Simulation summary

TASK run on BaMnPtO₆ (No. 149), (112̄0) face, slab thickness = 7.7 Å finished: calculated band gap = 0.00 eV
hybrid DFT (HSE06) run on palladium(II) selenite (PdSeO₃), neutral missing Se atom in a sheet, 40-atom supercell (remark: doubtful) finished: electron affinity = 4.59 eV
r2SCAN+rVV10 run on Pt₃In (No. 194), (0001) face, slab thickness = 11.5 Å finished: surface energy = 1.78 J/m²
PET-MAD-S 1.6+D3(BJ) (machine-learned potential) run on Cu3AgCd2Ge2Te8 (C2) finished: bulk modulus = 50 GPa
DFT (r2SCAN) run on Sr2CoTcO6 (I4/m), (100) surface, 8.2 Å film (remark: not the ground state) finished: largest spin moment on one atom = 2.703 μB
DFT (PBEsol) run on BaPtZnIn (No. 160) finished: density of states within about 0.4 eV of the Fermi level = 0.540 states/eV per atom
DFT (PBEsol) run on Ta₆Ru₅Rh (No. 12) finished: density of states within about 0.4 eV of the Fermi level = 0.633 states/eV per atom
DFT (PBEsol) run on Ag2CuAl4 (Imm2), neutral Al vacancy (next to 2 Ag and 10 Al), 35-atom cell, from the pure elements finished: defect formation energy = 0.57 eV
hybrid DFT (HSE06) run on CsHgBiF₆ (No. 149), neutral interstitial F, 27-atom supercell finished: largest shift of a host atom = 0.600 Å
HISS run on InGaAlP₃ (No. 9) finished: calculated band gap = 2.58 eV
DFT (r2SCAN) run on CuAlSSe (No. 9), (0 1 0) face, slab thickness = 7.6 Å finished: surface energy = 0.56 J/m²
r2SCAN+rVV10 run on Nb₅CrCN₅ (No. 6), Hf dopant on a Nb site (site 2 of 5), 1/10 substitution (remark: not the ground state; doubtful) finished: net spin moment of the cell = 5.812 μB
hybrid DFT (HSE06) run on magnetite (triiron tetraoxide) finished: density of states within about 0.4 eV of the Fermi level = 0.227 states/eV per atom, spin polarisation near the Fermi level = -100 %, largest spin moment on one atom = 4.016 μB [experiment: ordered moment = 4 μB (powder, for Fe, 298 K, A (tetrahedral) site, room temperature uncertain)]
hybrid DFT (HSE06) run on Ca₃HfPd₄ (No. 123) (remark: doubtful) finished: density of states within about 0.4 eV of the Fermi level = 0.411 states/eV per atom
SCAN+rVV10 run on MgCdTe₂ (No. 122) finished: mean electron mass = 0.15 electron masses
rMS-RPBEl run on Ca₂Pt₂In₃Ga (No. 8), Ta dopant on a Ca site (next to 3 Ga, 7 In and 3 Pt), 1/8 substitution finished: density of states within about 0.4 eV of the Fermi level = 0.411 states/eV per atom
hybrid DFT (HSE06) run on Ag7Cu3 (Amm2), (010) surface, 7.9 Å film finished: work function = 4.03 eV
BEEF-vdW run on Sr₂Rh₄ZnGa₃ (No. 21), Tl dopant on a Ga site (4-fold site), 1/9 substitution finished: density of states within about 0.4 eV of the Fermi level = 0.386 states/eV per atom
GAM run on Co₂NiAg (No. 99), (1 1 0) face, slab thickness = 3.7 Å finished: net moment = 1.11 μB per atom
hybrid DFT (HSE06) run on SrLa₂O₄ (No. 227) finished: lattice constant a = 10.30 Å
r2SCAN+SOC run on Rb4BeP2 (R-3m), (11-20) surface, 14.4 Å film (remark: doubtful: it includes the strain energy of another functional's geometry) finished: surface energy = 0.32 J/m²
r2SCAN+rVV10 run on CaPdIn₅ (No. 123), neutral missing Pd atom, 28-atom supercell finished: density of states within about 0.4 eV of the Fermi level = 0.347 states/eV per atom
DFT (r2SCAN) run on C40 tantalum digermanide, (112̄0) face, slab thickness = 6.6 Å finished: work function = 4.23 eV
r2SCAN+SOC run on RhCu₅ (No. 123) finished: density of states within about 0.2 eV of the Fermi level = 0.616 states/eV per atom